Simulation summary

We ran HSE06 on cubic KO6RbU2 (Fm-3m) ([111] axis strained uniaxially by +2%) (remark: doubtful: the result may have an error that comes from the set-up or the analysis) and found that its strong-absorption onset (α = 10 μm⁻¹) is 6.083 eV, its R(589 nm) is 11.23 %, its index of refraction at 589 nm is 2.008, its k (589 nm) is 0.000, its index of refraction at 193 nm is 2.784 and its k (193 nm) is 0.461.

When orthorhombic Cu5FeZr6 (Immm) is calculated with HSE06, the electronic density of states near the Fermi level (within about 0.4 eV) is 0.719 states/eV per atom.

We ran PET-OMat-S (machine-learned potential) on tetragonal As3NbSc2 (I4/mmm) and found that its formation energy per atom is -0.98 eV atom⁻¹.

We ran r2SCAN-L on rhombohedral As4Ga4HgSe (R3m) and found that its hole effective mass (harmonic mean over directions) is 0.074 m_0.